First-principles data

DFT (r2SCAN) gives a Sc5Ir2Ga5(031) slab (space group Immm) a surface energy σ of 1.49 J m-2.
DFT (r2SCAN) gives the (110) surface of Fe14CoSi (space group Cmmm) a surface energy σ of 2.53 J m-2.
Boltzmann equation in r2SCAN gives strontium uranate (SrUO4) (space group R-3m) a r2SCAN BTE coherent share of κ_lat at 300 K of 3.09 %, a lattice thermal conductivity anisotropy κ_max/κ_min at 300 K (r2SCAN) of 1.02, a smallest principal value of the lattice thermal conductivity tensor at 300 K calculated with the r²SCAN functional of 8.00 W/mK, a mean phonon Γ/ω (r2SCAN, 300 K) of 1.9 % and an isotropic average of the lattice thermal conductivity tensor at 300 K (Boltzmann transport, r2SCAN meta-GGA) of 8.11 W/mK.
r2SCAN's bands fitted to HSE06's (with spin-orbit coupling) gives ThOTe (space group P4/nmm) an electronic band gap used (HSE06 hybrid functional, spin-orbit effects included) of 0.15 eV.
ensemble Monte Carlo (on r2SCAN's valleys corrected by HSE06) predicts that TiSn2O6 (space group P4_2/mnm) has an average electron velocity over the first 50 nm at 100 kV/cm of 0.67 10⁷ cm/s and an electron drift velocity at 100 kV/cm of 0.70 10⁷ cm/s.
r2SCANh predicts that La4As2O9 (space group P1) has an ion-clamped dielectric constant of 3.29, a min ω_opt(Γ) of 71 1/cm and a highest Γ-point phonon frequency including LO–TO splitting of 781 1/cm.
HSEsol predicts that ZnBeSe2 (space group I-42d) has a total (electronic + ionic) dielectric constant of 8.3.
DFT (r2SCAN) gives Y5Ti3N8 (space group R-3m) a phonon-limited resistivity at 300 K along the most conductive direction (r2SCAN, with any spin-orbit correction) of 38.11 μΩ-cm.
DFT (r2SCAN) predicts that CaPdIn (space group P-62m) has a bulk modulus of 69 GPa.
AMSET without the carriers' screening of phonons (r2SCAN's bands fitted to HSE06's, with spin-orbit coupling) predicts that W3Se5S (space group C2/m) (temperature: 300, bands: hse06, carriers: holes, doping: 19) has a ratio of POP to total scattering rate for holes in the pristine crystal at T = 300 K of 34 %, a polar optical phonon scattering rate of holes in the pure crystal at 300 K of 1.2 per ps and an AMSET thermopower at 300 K for 10¹⁹ cm⁻³ hole doping of 304 uV/K.
Boltzmann equation in the hybrid HSE06 predicts that zircon scandium vanadate (temperature: 300) has an orientationally averaged κ_ph at T = 300 K from the BTE with HSE06 force constants of 3.52 W/mK, a κ_L along the lowest-κ direction at 300 K (HSE06, BTE) of 3.49 W/mK, a lattice thermal conductivity anisotropy ratio κ_max/κ_min at 300 K (BTE, HSE06) of 1.01, an average phonon broadening relative to mode frequency at 300 K from the BTE with the HSE06 hybrid functional of 4.38 % and a relative coherence contribution to the lattice thermal conductivity at 300 K (BTE, HSE06) of 21.84 %.
r2SCAN, harmonic gives Sc6OsSb2 (space group P-62m) (element: Os) a one-dimensional root-mean-square displacement of osmium at 298 K from r2SCAN of 0.117 Å.
r2SCAN+rVV10 predicts that PmSe (space group Fm-3m) (remark: 4f moments left out) has a magnetization M of 0.00 Bohr magnetons per atom.
r2SCAN+DMFT at 600 K with a fixed double counting, paramagnetic, from the conductivity under 0.5 eV predicts that Mn3Pt5 (space group Cmmm) has a DMFT plasma energy from the partial conductivity sum rule with a cutoff of 0.5 eV of 4.85 eV.
the RPA on the rivals' mixture (on r2SCAN's orbitals) predicts that Hf3SnO8 (space group P2) has an energy relative to the competing phase assemblage in the random-phase approximation of 27 meV atom⁻¹.
G0W0 with spin-orbit coupling gives In5Se5Cl (space group P2_1/m) a calculated bandgap of 1.62 eV.
Boltzmann equation in r2SCAN predicts that Na2SnS3 (space group Cmc2_1) has a r2SCAN BTE coherent share of κ_lat at 300 K of 18.08 %, a ratio of maximum to minimum directional lattice thermal conductivity at 300 K from the Boltzmann transport equation with the r2SCAN functional of 1.12, a worst-direction phonon thermal conductivity k_ph at 300 K (Boltzmann transport, r2SCAN) of 1.19 W/mK, a mean relative spectral width of the phonon modes at 300 K from Boltzmann transport theory at the r²SCAN level of 6.24 % and an isotropic average of the lattice thermal conductivity tensor at 300 K (Boltzmann transport, r2SCAN meta-GGA) of 1.24 W/mK.
DFT (r2SCAN) predicts that Ni6ZnSn (space group Fm-3m) has an intermediate-to-maximum principal plasma frequency ratio of 1, a flat-surface solar absorptance of 33 %, a visible light transmittance of a film 10 nm thick of 25 %, a −ε′/ε″ (633 nm) of 0.64, a R at 633 nm of 69 % and a polarization contrast in reflectance at 633 nm of 0 points.
DFT (r2SCAN) gives HfNb2O7 (space group Pa-3) a shear modulus μ of 27 GPa and a Young's modulus E of 70 GPa.
HSE06 with spin-orbit coupling where it matters, at 300 K predicts that zinc aluminum telluride (ZnAl2Te4) (space group I-4) has a HSE06 hole DOS mass of 0.82 m_0.
Meep, on r2SCAN+rVV10 predicts that Sc3In2Te6 (space group C2/m) has an extinction ratio of the wire-grid polariser at a wavelength of 193 nm of 11.9 dB and an optical transmission through the wire-grid polarizer (WGP) at 193 nm of 25 %.
r2SCAN+rVV10 gives Ag2ZnSnS4 (space group I-42m) an enthalpy of formation of -0.47 eV atom⁻¹.
DFT (r2SCAN) gives CoPtF6 (space group R-3) an enthalpy of formation of -1.84 eV atom⁻¹.
AMSET without the carriers' screening of phonons (r2SCAN's bands fitted to HSE06's, with spin-orbit coupling) predicts that thallium gallium telluride (TlGaTe2) (space group I4/mcm) has an electron mobility at 900 K (AMSET) of 9 cm2/V·s, a (S²σ)_max (n-type, T = 900 K, AMSET) of 13.3 μW/(cm K²), an n-type Seebeck coefficient S (10¹⁹ cm⁻³, 900 K, AMSET) of -431 uV/K, a peak dimensionless figure of merit for electron carriers at 900 K with an assumed phonon thermal conductivity κ_ph of 0.69, an AMSET electron mobility along the second-best axis at 900 K of 8 cm2/V·s and an electron POP scattering rate at 900 K (undoped crystal) of 343.1 per ps.